Calculated properties

## non-crystalline In–Ga–Zn oxide with [In]:[Ga]:[Zn] = 10:1:1, In atom (with a share of the trapped electrons; neighbours O at 2.08, 2.17 and 2.19 Å; nearest metal In at 2.93 Å; 2.66 Å from the defect) at interstitial H (charge -1; as a hydroxyl; nearest metals In at 2.6 Å, In at 2.6 Å, In at 2.7 Å, In at 2.8 Å and In at 3.1 Å)
r2SCAN results
remark: a learned potential made the glass; it may ionize in a larger cell; metals trap two of the electrons, and in HSE06 such forms are almost never as stable as charge +1
gain of s electrons in the atom's sphere (relative to the same atom without the defect): 0.17

## amorphous Ga-Zn-O with Ga:Zn = 1:2, Zn atom (with a share of the trapped electrons; neighbours O at 1.98, 2.04 and 2.23 Å; nearest metal Zn at 2.34 Å; 4.12 Å from the defect) at interstitial H (charge -1; as a hydroxyl; nearest metals Zn at 2.2 Å, Zn at 2.4 Å, Zn at 2.4 Å, Zn at 2.4 Å and Zn at 2.7 Å)
r2SCAN results
remark: a learned potential made the glass; metals trap two of the electrons, and in HSE06 such forms are almost never as stable as charge +1; includes a lasting rearrangement of the glass
gain of s electrons in the atom's sphere (relative to the same atom without the defect): 0.10

## non-crystalline In–Ga–Zn oxide with [In]:[Ga]:[Zn] = 1:2:1, Ga atom (with a share of the trapped electrons; neighbours O at 1.87, 1.90 and 1.98 Å; nearest metal In at 2.66 Å; 1.6 Å from the defect) at an O vacancy (charge 0; the missing O was bonded to 1 In and 2 Ga; nearest metals Ga at 1.6 Å, In at 1.9 Å, Ga at 2.4 Å, Zn at 2.8 Å and In at 3.6 Å)
r2SCAN results
remark: a learned potential made the glass
gain of s electrons in the atom's sphere (relative to the same atom without the defect): 0.10

## amorphous In-Ga oxide (In:Ga = 1:1), Ga atom (with a share of the trapped electrons; neighbours O at 1.90, 1.90, 2.02 and 2.18 Å; nearest metal In at 2.65 Å; 1.71 Å from the defect) at an O vacancy with one H 3.3 Å away (charge -1; as H on metal; the missing O was bonded to 1 In and 2 Ga; the metals nearest to the vacant site are In at 1.5 Å, Ga at 1.7 Å, Ga at 2.7 Å, Ga at 3.5 Å and In at 3.7 Å)
r2SCAN results
remark: a learned potential made the glass; metals trap two of the electrons, and in HSE06 such forms are almost never as stable as charge +1
gain of s electrons in the atom's sphere (relative to the same atom without the defect): 0.05

## non-crystalline InGaZnO4 formed by cooling at 3 kelvin per picosecond, In atom (with a share of the trapped electrons; neighbours O at 2.18, 2.29, 2.35 and 2.51 Å; nearest metal Zn at 2.63 Å; 2.6 Å from the defect) at interstitial H (charge -1; as a hydroxyl; nearest metals Zn at 2.5 Å, In at 2.5 Å, Zn at 2.5 Å, In at 2.6 Å and Zn at 2.6 Å)
r2SCAN results
remark: a learned potential made the glass; it may ionize in a larger cell; metals trap two of the electrons, and in HSE06 such forms are almost never as stable as charge +1; includes a lasting rearrangement of the glass
gain of s electrons in the atom's sphere (relative to the same atom without the defect): 0.26

## non-crystalline In2O3, In atom (with a share of the trapped electrons; neighbours O at 2.14, 2.22, 2.22 and 2.29 Å; nearest metal In at 3.04 Å; 1.91 Å from the defect) at an O vacancy (charge 0; the missing O was bonded to 4 In; nearest metals In at 1.9 Å, In at 2.0 Å, In at 2.4 Å, In at 2.5 Å and In at 3.6 Å)
r2SCAN results
remark: a learned potential made the glass; it may ionize in a larger cell
gain of s electrons in the atom's sphere (relative to the same atom without the defect): 0.16

## non-crystalline In–Ga–Zn oxide with [In]:[Ga]:[Zn] = 2:1:1, In atom (with a share of the trapped electrons; neighbours O at 2.14, 2.17, 2.21 and 2.39 Å; H at 2.30 Å; nearest metal Zn at 2.88 Å; 1.89 Å from the defect) at an O vacancy with one H 2.6 Å away (charge -1; as H on metal; the missing O was bonded to 2 In and 2 Zn; the metals nearest to the vacant site are Zn at 1.6 Å, In at 1.9 Å, In at 2.1 Å, Zn at 2.5 Å and Zn at 3.5 Å)
r2SCAN results
remark: a learned potential made the glass; metals trap two of the electrons, and in HSE06 such forms are almost never as stable as charge +1
gain of s electrons in the atom's sphere (relative to the same atom without the defect): 0.09

## amorphous Ga-Zn-O with Ga:Zn = 5:1, Ga atom (with a share of the trapped electrons; neighbours O at 1.94, 1.96 and 1.98 Å; nearest metal Ga at 2.87 Å; 1.65 Å from the defect) at an O vacancy (charge 0; the missing O was bonded to 3 Ga; nearest metals Ga at 1.6 Å, Ga at 1.7 Å, Ga at 2.1 Å, Zn at 2.8 Å and Ga at 3.0 Å)
r2SCAN results
remark: a learned potential made the glass
gain of s electrons in the atom's sphere (relative to the same atom without the defect): 0.24

## non-crystalline In–Ga–Zn oxide with [In]:[Ga]:[Zn] = 2:3:1, In atom (with a share of the trapped electrons; neighbours O at 2.12, 2.22, 2.30 and 2.40 Å; nearest metal Ga at 2.75 Å; 1.8 Å from the defect) at an O vacancy (charge 0; the missing O was bonded to 1 In, 1 Ga and 1 Zn; nearest metals In at 1.8 Å, Ga at 2.0 Å, Zn at 2.2 Å, In at 3.3 Å and In at 3.5 Å)
r2SCAN results
remark: a learned potential made the glass; includes a lasting rearrangement of the glass
gain of s electrons in the atom's sphere (relative to the same atom without the defect): 0.11

## amorphous In-Zn-O with In:Zn = 2:1, In atom (with a share of the trapped electrons; neighbours O at 2.04, 2.19 and 2.51 Å; nearest metal In at 2.88 Å; 2.97 Å from the defect) at an O vacancy holding one H (charge -1; as H on metal; the missing O was bonded to 3 In; nearest metals In at 1.8 Å, In at 2.0 Å, In at 3.0 Å, In at 3.5 Å and Zn at 3.5 Å)
r2SCAN results
remark: a learned potential made the glass; it may ionize in a larger cell; metals trap two of the electrons, and in HSE06 such forms are almost never as stable as charge +1; includes a lasting rearrangement of the glass
gain of s electrons in the atom's sphere (relative to the same atom without the defect): 0.28

## amorphous In-Ga oxide (In:Ga = 2:1), Ga atom (with a share of the trapped electrons; neighbours O at 1.88, 1.92 and 1.96 Å; nearest metal In at 2.77 Å; 1.6 Å from the defect) at an O vacancy (charge 0; the missing O was bonded to 2 In and 1 Ga; nearest metals Ga at 1.6 Å, In at 2.0 Å, In at 2.6 Å, In at 3.1 Å and In at 3.4 Å)
r2SCAN results
remark: a learned potential made the glass
gain of s electrons in the atom's sphere (relative to the same atom without the defect): 0.11

## amorphous Ga-Zn-O with Ga:Zn = 2:1, Ga atom (with a share of the trapped electrons; neighbours O at 1.85, 1.90 and 1.94 Å; H at 1.94 Å; nearest metal Ga at 2.45 Å; 1.68 Å from the defect) at an O vacancy holding one H (charge -1; as H on metal; the missing O was bonded to 3 Ga; nearest metals Ga at 1.7 Å, Ga at 1.8 Å, Ga at 2.2 Å, Zn at 2.9 Å and Ga at 3.1 Å)
r2SCAN results
remark: a learned potential made the glass; metals trap two of the electrons
gain of s electrons in the atom's sphere (relative to the same atom without the defect): 0.06

## non-crystalline Ga2O3, Ga atom (with a share of the trapped electrons; neighbours O at 1.88, 1.90 and 1.94 Å; nearest metal Ga at 2.37 Å; 1.02 Å from the defect) at an O vacancy with one H 3.0 Å away (charge -1; as H on metal; the missing O was bonded to 3 Ga; the metals nearest to the vacant site are Ga at 1.0 Å, Ga at 1.8 Å, Ga at 2.5 Å, Ga at 3.0 Å and Ga at 3.2 Å)
r2SCAN results
remark: a learned potential made the glass; metals trap two of the electrons; includes a lasting rearrangement of the glass
gain of s electrons in the atom's sphere (relative to the same atom without the defect): 0.14

## amorphous Ga-Zn-O with Ga:Zn = 1:1, Zn atom (with a share of the trapped electrons; neighbours O at 1.89, 1.93 and 2.18 Å; nearest metal Ga at 2.40 Å; 4.86 Å from the defect) at interstitial H (charge -1; as a hydroxyl; nearest metals Zn at 2.4 Å, Ga at 2.4 Å, Zn at 2.4 Å, Zn at 2.6 Å and Ga at 3.2 Å)
r2SCAN results
remark: a learned potential made the glass; metals trap two of the electrons; includes a lasting rearrangement of the glass
gain of s electrons in the atom's sphere (relative to the same atom without the defect): 0.08

## non-crystalline In–Ga–Zn oxide with [In]:[Ga]:[Zn] = 1:3:6, Zn atom (with a share of the trapped electrons; neighbours O at 1.89, 2.04 and 2.14 Å; nearest metal Zn at 2.39 Å; 3.36 Å from the defect) at interstitial H (charge -1; as a hydroxyl; nearest metals Zn at 2.2 Å, Zn at 2.4 Å, Ga at 2.4 Å, Zn at 2.7 Å and Zn at 2.8 Å)
r2SCAN results
remark: a learned potential made the glass; metals trap two of the electrons, and in HSE06 such forms are almost never as stable as charge +1; includes a lasting rearrangement of the glass
gain of s electrons in the atom's sphere (relative to the same atom without the defect): 0.10

## non-crystalline In–Ga–Zn oxide with [In]:[Ga]:[Zn] = 3:1:1, In atom (with a share of the trapped electrons; neighbours O at 2.14, 2.15, 2.23 and 2.41 Å; nearest metal In at 2.85 Å; 4.0 Å from the defect) at interstitial H (charge -1; as a hydroxyl; nearest metals Zn at 2.3 Å, In at 2.5 Å, Zn at 2.5 Å, In at 2.7 Å and In at 3.0 Å)
r2SCAN results
remark: a learned potential made the glass; metals trap two of the electrons, and in HSE06 such forms are almost never as stable as charge +1
gain of s electrons in the atom's sphere (relative to the same atom without the defect): 0.14

## non-crystalline In–Ga–Zn oxide with [In]:[Ga]:[Zn] = 3:1:2, In atom (with a share of the trapped electrons; neighbours O at 2.18, 2.25, 2.26, 2.36 and 2.43 Å; nearest metal Zn at 2.84 Å; 1.83 Å from the defect) at an O vacancy (charge 0; the missing O was bonded to 1 In and 2 Zn; nearest metals Zn at 1.7 Å, Zn at 1.8 Å, In at 1.8 Å, In at 3.2 Å and Ga at 3.5 Å)
r2SCAN results
remark: a learned potential made the glass
gain of s electrons in the atom's sphere (relative to the same atom without the defect): 0.09

## amorphous In-Ga-O with In:Ga = 1:2, In atom (with a share of the trapped electrons; neighbours O at 2.12, 2.19 and 2.28 Å; H at 2.18 Å; nearest metal In at 2.87 Å; 2.06 Å from the defect) at an O vacancy holding one H (charge -1; as H on metal; the missing O was bonded to 1 In and 2 Ga; nearest metals Ga at 1.8 Å, In at 2.1 Å, Ga at 2.4 Å, In at 3.0 Å and Ga at 3.6 Å)
r2SCAN results
remark: a learned potential made the glass; it may ionize in a larger cell; metals trap two of the electrons, and in HSE06 such forms are almost never as stable as charge +1
gain of s electrons in the atom's sphere (relative to the same atom without the defect): 0.21

## amorphous Ga-Zn-O with Ga:Zn = 1:5, Ga atom (with a share of the trapped electrons; neighbours O at 1.83, 1.85 and 1.99 Å; nearest metal Ga at 2.42 Å; 1.27 Å from the defect) at an O vacancy (charge 0; the missing O was bonded to 2 Ga and 1 Zn; nearest metals Ga at 1.3 Å, Ga at 1.5 Å, Zn at 2.6 Å, Zn at 3.1 Å and Zn at 3.1 Å)
r2SCAN results
remark: a learned potential made the glass
gain of s electrons in the atom's sphere (relative to the same atom without the defect): 0.10

## amorphous In-Ga-O with In:Ga = 3:1, Ga atom (with a share of the trapped electrons; neighbours O at 1.88, 1.88 and 2.00 Å; nearest metal In at 2.67 Å; 1.7 Å from the defect) at an O vacancy holding one H (charge -1; as H on metal; the missing O was bonded to 3 In and 1 Ga; nearest metals Ga at 1.7 Å, In at 1.9 Å, In at 2.4 Å, In at 2.5 Å and In at 3.6 Å)
r2SCAN results
remark: a learned potential made the glass; it may ionize in a larger cell; metals trap two of the electrons, and in HSE06 such forms are almost never as stable as charge +1
gain of s electrons in the atom's sphere (relative to the same atom without the defect): 0.11

## amorphous In-Ga-Zn oxide (In:Ga:Zn = 1:4:1), In atom (with a share of the trapped electrons; neighbours O at 2.22, 2.31, 2.32 and 2.45 Å; nearest metal In at 2.84 Å; 3.53 Å from the defect) at interstitial H (charge -1; as a hydroxyl; nearest metals Zn at 2.7 Å, In at 2.7 Å, In at 3.1 Å, Zn at 3.2 Å and Ga at 3.3 Å)
r2SCAN results
remark: a learned potential made the glass; metals trap two of the electrons, and in HSE06 such forms are almost never as stable as charge +1
gain of s electrons in the atom's sphere (relative to the same atom without the defect): 0.23